Calculated properties

Calculations on CsTiI3 in P63/mmc with r2SCAN+rVV10 yield a net magnetization of 0.00 μB per atom.
With r2SCAN meta-GGA, we obtain for ZrNiAu in I4mm a formation energy per atom of -0.52 eV per atom.
With HSE06 hybrid DFT, we obtain for ZrP2S6 in P42/m a theoretical bandgap of 2.52 eV.
Calculations on La4MgZn5 in P4/m with GGA-PBE yield a density ρ of 5.77 g/cm3, an energy above the convex hull of competing phases of 63 meV/atom, a cohesive energy Ec of 2.66 eV per atom and an electronic DOS g(EF) of 0.87 per eV per atom.
Calculations on VSbO4 in I41md with PBE+U yield a mean atomic volume of 11.4 Å^3/atom.
With r2SCAN+rVV10, we obtain for TlAg2BaTe4 in I4mm a formation energy per atom of -0.66 eV per atom.
With r2SCAN meta-GGA, we obtain for BaHgZn in P63/mmc (no spin) a density ρ of 7.39 g/cm3, a cohesive energy Ec of 1.73 eV per atom and an electronic DOS g(EF) of 0.662 per eV per atom.
Calculations on BiXeF7 in P21/m with r2SCAN+D4 yield a formation energy per atom of -1.52 eV per atom.
With GGA-PBE, we obtain for Tm2Mg3S5 in R-3m a formation energy per atom of -1.57 eV per atom.
With r2SCAN meta-GGA, we obtain for Re3BC in P-3m1 a bulk modulus of 401 GPa.
Calculations on spinel CoCr2O4 in Fd-3m with r2SCAN+U+rVV10 yield an energy gain ΔE of the spin-spiral (SS) state vs. the lowest collinear state of 0.0 meV per magnetic atom, a turn angle per unit length of the magnetic spiral of 0 ° per nm, a deviation from collinearity of the nearest mutually rotated spins in the spin spiral of 0.00 ° and a fraction of the spin-twist energy cost canceled by competing exchange interactions of 40 %.
With r2SCAN+rVV10, we obtain for Sc2ZrAs2Se2 in C2/m a density ρ of 5.10 g/cm3, an energy above the convex hull of competing phases of 64 meV/atom, a cohesive energy Ec of 5.29 eV per atom and an electronic DOS g(EF) of 0.14 per eV per atom.
With r2SCAN meta-GGA, we obtain for Th2Zn17-type Y2Co17 a maximum on-site magnetic moment of 1.96 Bohr magnetons, a spontaneous magnetization of 1.40 T, an unsigned degree of spin polarisation at EF of 65 % and a lowest energy among non-FM spin configurations, referenced to FM of 100 meV per magnetic atom. In experiments on Y2Co17 (R-3m), the saturation magnetisation is 1.26 T (Th2Zn17 type).
Calculations on LiMnWF6 in P-421m with r2SCAN+U yield a maximum on-site magnetic moment of 4.21 Bohr magnetons, a spontaneous magnetization of 0.00 T and a lowest energy among non-FM spin configurations, referenced to FM of -6 meV per magnetic atom.
Calculations on Fe2TiSi in P4/mmm with r2SCAN meta-GGA yield a mean atomic volume of 11.3 Å^3/atom.
Calculations on PdICl in P21/c with r2SCAN+rVV10 yield a mean atomic volume of 27.1 Å^3/atom.
Calculations on MnTaBr6 in Pnnm with r2SCAN+U+rVV10 (remark: the magnetic order is undecided) yield a maximum on-site magnetic moment of 4.45 Bohr magnetons, a spontaneous magnetization of 0.20 T and a lowest energy among non-FM spin configurations, referenced to FM of 0.3 meV per magnetic atom.
With r2SCAN meta-GGA, we obtain for Na7LiGe2O8 in P-1 a mean atomic volume of 12.9 Å^3/atom.
Calculations on Sc3C2Cl in C2/m with r2SCAN+rVV10 yield a density ρ of 3.72 g/cm3, an energy above the convex hull of competing phases of 69 meV/atom and a cohesive energy Ec of 6.07 eV per atom.
With r2SCAN meta-GGA, we obtain for Ti5PdSb2 in P-4m2 a theoretical bandgap of 0.00 eV.
With HSEsol, we obtain for CsCaBi in P63/mmc a theoretical bandgap of 0.58 eV.
Calculations on Cs2RbAu3 in P-3m1 with HSE06 hybrid DFT yield a theoretical bandgap of 0.90 eV.
Calculations on La2Co2GaSi in P4mm with r2SCAN meta-GGA yield a formation energy per atom of -0.52 eV per atom.
With r2SCAN meta-GGA, we obtain for LaVGe in I4/mmm a mean atomic volume of 23.5 Å^3/atom.
With HSE06 hybrid DFT, we obtain for Li3AlS3 in C2221 a theoretical smallest valence-to-conduction band separation at the same k-point of 4.51 eV.
Calculations on Ni3Sn in P63/mmc with the RPA on formation and cohesion (on PBEsol's orbitals) (remark: from white Sn) yield a formation energy from exact exchange plus RPA correlation (EXX+RPA) of -0.21 eV per atom. In the lab, it shows a formation enthalpy of -99.6 kJ/mol (LT, 298 K, nominal composition Ni0.74Sn0.26, tin solution calorimetry).
With r2SCAN meta-GGA, we obtain for Ba3TaBi2As3 in P63/mcm a mean atomic volume of 33.1 Å^3/atom.
Calculations on K2PtAs2 in Cmcm with HSE06 hybrid DFT yield a theoretical smallest valence-to-conduction band separation at the same k-point of 1.89 eV.
With r2SCAN+U+rVV10, we obtain for KMnO2 in Pmc21 a density ρ of 4.02 g/cm3.
With GGA-PBEsol, we obtain for NaFeS2 in I-42d a net magnetization of 0.00 μB per atom.
With r2SCAN meta-GGA, we obtain for OsSbS in P21/c a density ρ of 10.21 g/cm3, an energy above the convex hull of competing phases of -56 meV/atom and a cohesive energy Ec of 4.87 eV per atom. In experiments on it, the density is 10.35 g/cm³ (arsenopyrite type, 298 K, X-ray density).
Calculations on Pd4Pt3Cu4 in C2/m with r2SCAN meta-GGA yield a net magnetization of 0.00 μB per atom.